DFT results

r2SCAN run on Fe₂MgO₄ (space group I4₁/amd, #141), +2.4% biaxial strain in the (100) plane finished: calculated energy band gap = 0.71 eV
r2SCAN run on TiPbCaSrO₆ (space group I-4, #82) finished: ΔHf = -2.63 eV/atom
AM05 run on SnTiSr₂O₆ (space group Fm-3m, #225) (remark: doubtful) finished: hole effective mass (harmonic mean over directions) = 1.116 m_0
PET-MAD-S 1.6 (machine-learned potential) run on Al₂ScIn₃N₆ (space group P31m, #157) (remark: without LO-TO splitting) finished: highest optical phonon frequency at Γ = 695 cm-1
PBEsol run on In₂O₃ (space group C2/m, #12), +0.5% uniaxial strain along [001] finished: E_strained − E_unstrained = 0.101 meV per atom, stress along the uniaxial loading direction (positive for tension) = 0.589 GPa
LDA run on HgCu₂Br₄ (space group I-42m, #121) finished: wavenumber of the lowest-lying optical phonon at the Brillouin zone centre (negative if imaginary) = 36.98 cm-1
PET-OMat-S (machine-learned potential) run on Zn8SnSiGe2 (space group I4/mmm) finished: volume per atom = 19.1 Å^3/atom
LDA run on PdScSb (space group F-43m, #216), on the lattice of ScNiSb finished: elastic stiffness coefficient c44 = 78.15 GPa, ν (Hill average) = 0.350, longitudinal wave speed cL in a polycrystal = 5.973 km/s, polycrystalline shear wave velocity = 2.866 km/s, Debye characteristic temperature from elastic data = 367.2 K
PBE+U run on Mn₅Eu₂B₄ (space group Fmmm, #69) finished: net spin moment = 0.35 μB per atom
PBE run on Al₄Fe₂Be₅ (space group C2/m, #12), -1.2% biaxial strain in the (001) plane finished: DOS near EF (about ±0.4 eV) = 0.379 states/eV per atom, E_strained − E_unstrained = 3.250 meV per atom, mean in-plane stress σ∥ (positive = tensile) = -3.852 GPa
GW (G0W0@LDA) run on ScAlN2 (space group P4/mmm), -2.4% biaxial strain in the (100) plane finished: calculated minimum direct band gap = 1.431 eV
PBE run on Co₄WTi (space group F-43m, #216) finished: DOS near EF (about ±0.2 eV) = 1.548 states/eV per atom, spin polarization near the Fermi level = -12.84 %, maximum local spin moment = 0.362 μB
vdW-DF-C09 run on TiSi₂O₆ (space group C2, #5) finished: volume per atom = 12.9 Å^3/atom
PBE0 run on rhombohedral TiBaO₃ finished: calculated minimum direct band gap = 5.222 eV [measured: TiBaO3 (P4mm): smallest direct gap 3.05 eV (298 K, optical absorption)]
GFN1-xTB (tight binding) run on Ga₅InAs₆ (space group P3m1, #156) finished: bulk elastic modulus = 59 GPa
WC run on ScInGa2O6 (space group P-3m1) finished: electron band mass = 0.30 m_0
HSE06 run on GaSc₂N₃ (space group Immm, #71) finished: calculated energy band gap = 2.00 eV
HSE06@PBE run on ZnCd₂MgTe₄ (space group Cm, #8), +3% shear strain between [100] and [010] finished: calculated energy band gap = 1.81 eV
r2SCAN run on TiSiO₄ (space group Cmmm, #65) (remark: doubtful: it includes the strain energy of another functional's geometry) finished: ΔHf = -2.98 eV/atom
LDA run on TlSe-type In₀.₅Ga₀.₅Se (space group I4/mcm, #140), -1.5% biaxial strain in the (100) plane finished: E_strained − E_unstrained = 2.867 meV per atom, mean in-plane stress σ∥ (positive = tensile) = -1.326 GPa
r2SCAN+rVV10 run on RbMg4ScAs4 (space group P2/m) finished: electron band mass = 0.43 m_0
PBE run on ordered GaP₀.₅Sb₀.₅ (space group P3m1, #156), on the lattice of In2PSb finished: nearest-neighbor distance averaged over all atoms = 2.634 angstrom, average distance from the Ga site to its 4 nearest neighbors = 2.731 angstrom
PBEsol run on NbTaZr₂S₄Se₄, 2D form, -0.75% biaxial strain in its plane (remark: doubtful) finished: DOS near EF (about ±0.2 eV) = 0.465 states/eV per atom
SCAN run on ZrTe (space group P-6m2) (remark: doubtful: it includes the strain energy of another functional's geometry) finished: ΔHf = -1.02 eV/atom